DFT results

We ran rev-vdW-DF2 on the band of the antisymmetric deformation of GeH3 bonded to Ge (2 modes per cell) at the reacting site after the step GeH4(g) + Cl* → GeH3* + HCl(g) (at a surface Ge atom next to Si) on Cl-covered Si(001)-2×1 (2.4 nm² cell) (remark: the product may have lower forms) and found that its harmonic band position averaged over modes with intensities as weights is 838 cm-1.